DFT results

BN (#216), Mg_B–Mg_B center, charge 0, spin 1, about C2v symmetry, nucleus: N with 3 B at 1.50 to 1.51 Å and 1 Mg at 1.81 Å, 3.05 Å from the atom with the most spin, mean of 4 alike
functional: PBEsol on HSE06 geometries
remark: probably depends on the cell's size; a mean over unlike nuclei or directions
isotropic part of the nitrogen-14 hyperfine tensor: 0.85 MHz
axial part b of the ¹⁴N hyperfine interaction (A∥ = a_iso + 2b): 1.79 MHz
e²Qq/h (¹⁴N): -2.56 MHz
Voronoi spin population of the atom: 0.068 electrons

AlN, Sr_Al, charge +1, spin 1, about Cs symmetry, nucleus: N with 4 Al at 1.86 to 1.91 Å, 2.77 Å from the atom with the most spin, mean of 2 alike
functional: HSE06
isotropic part of the nitrogen-14 hyperfine tensor: 2.19 MHz
axial part b of the ¹⁴N hyperfine interaction (A∥ = a_iso + 2b): 1.66 MHz
e²Qq/h (¹⁴N): -0.08 MHz
Voronoi spin population of the atom: 0.057 electrons
net s-electron spin within the atom's projector augmented-wave sphere: 0.003 electrons
p contribution to the site's PAW-sphere spin magnetisation: 0.043 electrons

wurtzite GaN (P63mc), Sn on Ga's site next to interstitial F, charge +1, spin 1/2, about C1 symmetry, nucleus: N with 4 Ga at 1.93 to 1.96 Å, 2.74 Å from the atom with the most spin
functional: HSE06
isotropic part of the nitrogen-14 hyperfine tensor: 13.9 MHz
axial part b of the ¹⁴N hyperfine interaction (A∥ = a_iso + 2b): 4.31 MHz
e²Qq/h (¹⁴N): 0.22 MHz
quadrupole asymmetry parameter: 0.10
Voronoi spin population of the atom: 0.079 electrons
net s-electron spin within the atom's projector augmented-wave sphere: 0.006 electrons